Formula; Symmetry; Functional; Shear modulus (Hill average) [GPa]; Young's modulus (Hill average) [GPa]; Poisson's ratio (Hill average); Longitudinal speed of sound in a polycrystal [km/s]; Transverse speed of sound in a polycrystal [km/s]; Elastic Debye temperature [K]
orthorhombic RuNiCuAl₃; #38; PET-OMat-S (machine-learned potential); 42.56; 117.1; 0.376; 5.733; 2.558; 365.9